{"formula": "Mg₄Ag₂Au₄InPb", "sg": "P2/m", "xc": "DFT-r2SCAN", "calculated band-gap energy [eV]": 0.00}
{"formula": "KSnP (potassium tin phosphide)", "sg": "P6₃mc", "xc": "rSCAN", "calculated band-gap energy [eV]": 1.16}
{"formula": "HfMn3Ga8", "sg": "P3m1", "case": "at 6 GPa", "xc": "DFT-PBEsol", "calculated band-gap energy [eV]": 0.00}
{"formula": "PtNiCu₃Al₅ intermetallic", "sg": "P4mm", "xc": "DFT-HSE06", "calculated band-gap energy [eV]": 0.00}
{"formula": "LiMgSc₈Cu₂Zn₄", "sg": "P2/m", "xc": "DFT-PBEsol", "calculated band-gap energy [eV]": 0.00}
{"formula": "BaAg2CuF8", "sg": "I-4", "xc": "DFT (LDA)", "calculated band-gap energy [eV]": 0.00}
{"formula": "MgNi₅Sn intermetallic", "sg": "P4/mmm", "case": "fixed MgPd₅Sn cell", "xc": "LAK", "calculated band-gap energy [eV]": 0.00}
{"formula": "YSn₃ intermetallic", "sg": "P4/mmm", "xc": "DFT-r2SCAN", "calculated band-gap energy [eV]": 0.00}